At the LAK ΔSCF on r2SCAN geometries level, a metal with a share of the trapped electrons at an O vacancy holding one H (charge -1; with two electrons trapped on metals) in amorphous InGaZnO4 (cooled at 3 K/ps) (remark: not checked against measurements; a learned potential made the glass; some sites may ionize in a larger cell; some sites include a lasting rearrangement of the glass; most sites are probably less stable than at charge +1) shows a 1σ of the Ga 2p CLS (N = 24 sites with Ga as that atom) of 0.24 eV and a 1σ of the In 3d CLS (N = 23 sites with In as that atom) of 0.23 eV.
At the HSE06 ΔSCF on r2SCAN geometries level, the nearest metal to an H on metal at an O vacancy holding one H (charge -1; with two electrons trapped on metals) in amorphous In-Ga-Zn-O (In:Ga:Zn = 4:1:1) (remark: not checked against measurements; a learned potential made the glass; most sites may ionize in a larger cell; some sites aren't minima in HSE06; most sites are probably less stable than at charge +1) shows a 1σ of the Ga 2p CLS (N = 4 sites with Ga as that atom) of 0.10 eV.
At the HSE06 ΔSCF on r2SCAN geometries level, the metal atom (of those within 4 Å) whose 1s level changes most at interstitial H (charge +1) in In-Ga-O in the amorphous phase (In:Ga at. ratio 3:1) (remark: not checked against measurements; a learned potential made the glass; some sites aren't minima in HSE06; some sites include a lasting rearrangement of the glass) shows a 1σ of the Ga 2p CLS (N = 8 sites with Ga as that atom) of 0.24 eV.